Calculated properties

LaTiP2 (R-3m)
functional: r²SCAN
density of states within about 0.2 eV of the Fermi level: 0.541 states/eV per atom
mean Fermi velocity: 4.220 10⁵ m/s

Co$_2$GaGe (Fm$\bar{3}$m)
functional: SCAN+rVV10
density of states within about 0.2 eV of the Fermi level: 0.325 states/eV per atom
mean Fermi velocity: 6.205 10⁵ m/s
spin polarisation near the Fermi level: 18.18 %
largest spin moment on one atom: 0.824 μB

Sr$_2$RhCoSi$_2$ (P$\bar{4}$m2), biaxial ε$_∥$ = +1.2%, (001) plane
functional: GGA-PBEsol
density of states within about 0.2 eV of the Fermi level: 0.556 states/eV per atom
mean in-plane stress, positive in tension: 1.573 GPa

Zr$_3$Se$_2$Te$_4$ (P$\bar{3}$m1)
functional: DFT-LDA
density of states within about 0.2 eV of the Fermi level: 0.327 states/eV per atom

TiNi$_2$Pt (P4/mmm), +3% biaxial strain parallel to (001), zero out-of-plane strain
functional: N12
remark: doubtful: the average over energy may be far from the value at the Fermi level itself, and can even change the other way
density of states within about 0.2 eV of the Fermi level: 0.725 states/eV per atom

As$_4$Te$_3$ (R$\bar{3}$m), biaxial ε$_∥$ = -1.6%, (0001) plane
functional: DFT-LDA
remark: doubtful
density of states within about 0.2 eV of the Fermi level: 0.106 states/eV per atom

ScCo2 (Fd-3m), spins ferromagnetic
functional: r²SCAN
density of states within about 0.2 eV of the Fermi level: 0.844 states/eV per atom
spin polarisation near the Fermi level: -60.73 %
largest spin moment on one atom: 1.362 μB

W2AlC (P63/mmc)
functional: r2SCAN+SOC
density of states within about 0.2 eV of the Fermi level: 0.658 states/eV per atom

Pd$_2$CoSn$_4$ (C2/m), biaxial ε$_∥$ = +3%, (001) plane
functional: GGA-PBEsol
density of states within about 0.2 eV of the Fermi level: 0.455 states/eV per atom
energy relative to the unstrained cell: 10.28 meV/atom
mean in-plane stress, positive in tension: 2.915 GPa

SnSi$_2$ (P6/mmm)
functional: r2SCAN+SOC
density of states within about 0.2 eV of the Fermi level: 0.511 states/eV per atom
mean Fermi velocity: 11.61 10⁵ m/s

SrHgAs (P$\bar{6}$m2), cell parameters taken from SrAuAs
functional: DFT-LDA
density of states within about 0.2 eV of the Fermi level: 0.535 states/eV per atom
mean Fermi velocity: 5.337 10⁵ m/s

Pt$_5$ZnP (P4/mmm), pressurized to 10 GPa
functional: OFR2
density of states within about 0.2 eV of the Fermi level: 0.421 states/eV per atom

Mg$_4$IrAuIn$_2$ (P$\bar{6}$m2)
functional: DFT-LDA
density of states within about 0.2 eV of the Fermi level: 0.362 states/eV per atom

TaNbIr$_6$ (P$\bar{6}$m2), +4.5% biaxial strain parallel to (0001), zero out-of-plane strain
functional: GGA-PBEsol
density of states within about 0.2 eV of the Fermi level: 0.441 states/eV per atom
energy relative to the unstrained cell: 133.6 meV/atom
mean in-plane stress, positive in tension: 28.79 GPa

YNi$_4$Cd (F$\bar{4}$3m), biaxial ε$_∥$ = -1%, (001) plane
functional: GGA-PBEsol
density of states within about 0.2 eV of the Fermi level: 0.738 states/eV per atom
energy relative to the unstrained cell: 2.209 meV/atom
mean in-plane stress, positive in tension: -2.420 GPa

YFeB (P4/nmm), biaxial ε$_∥$ = +3%, (001) plane
functional: PBEsol+SOC
density of states within about 0.2 eV of the Fermi level: 1.070 states/eV per atom
largest spin moment on one atom: 0.020 μB